First-principles data

hexagonal Sc₃Rh₂In₃ (space group P6̄2m, hexagonal) was studied in PET-OMAD-S (machine-learned potential) (remark: without LO-TO splitting), where its highest Γ-point phonon frequency equals 235 cm⁻¹.
Within SevenNet-l3i5 (machine-learned potential), orthorhombic Y₃PS₂ (space group Immm, orthorhombic) (remark: without LO-TO splitting) is found to have a highest Γ-point phonon frequency of 288 cm⁻¹.
L12 Pt₃Sn (space group Pm3̄m, cubic) ((001)-plane biaxial strain: +2%) was studied in PET-OMat-S (machine-learned potential) (remark: without LO-TO splitting), where its highest Γ-point phonon frequency equals 165 cm⁻¹.
orthorhombic MgRhCuZn (space group Pmmm, orthorhombic) was studied in PBEsol (remark: without LO-TO splitting), where its highest Γ-point phonon frequency equals 327 cm⁻¹.
orthorhombic CdZn₂S₂Se (space group C222, orthorhombic) ((001)-plane biaxial strain: +0.5%) was studied in PET-MAD-S 1.6 (machine-learned potential) (remark: without LO-TO splitting), where its highest Γ-point phonon frequency equals 317 cm⁻¹.
Within PBEsol, orthorhombic strontium zincate (SrZnO₂) (space group Pnma, orthorhombic) (at p = 4 GPa) (remark: without LO-TO splitting) is found to have a highest Γ-point phonon frequency of 643 cm⁻¹.
tetragonal RuNi₃Si₂ (space group P4mm, tetragonal) was studied in MACE-MPA-0 (machine-learned potential) (remark: without LO-TO splitting), where its highest Γ-point phonon frequency equals 372 cm⁻¹.
Ca2IrGaN (space group P4/mmm) was studied in PET-OMat-S (machine-learned potential) (remark: without LO-TO splitting), where its highest Γ-point phonon frequency equals 832 cm⁻¹.
Within PET-OMAD-S (machine-learned potential), orthorhombic Cu₂SnTe₃ (space group Imm2, orthorhombic) ((010)-plane biaxial strain: +3%) (remark: without LO-TO splitting) is found to have a highest Γ-point phonon frequency of 171 cm⁻¹.
rhombohedral ordered Sc₀.₅In₀.₅N (space group R3̄m, rhombohedral) (at p = 5 GPa) was studied in r²SCAN (remark: without LO-TO splitting), where its highest Γ-point phonon frequency equals 617 cm⁻¹.
Within r²SCAN, cubic Ca₃PbF₈ (space group Pm3̄m, cubic) (remark: without LO-TO splitting) is found to have a highest Γ-point phonon frequency of 397 cm⁻¹.
orthorhombic InCu₂Bi (space group Pmmn, orthorhombic) was studied in PBEsol (remark: without LO-TO splitting), where its highest Γ-point phonon frequency equals 222 cm⁻¹.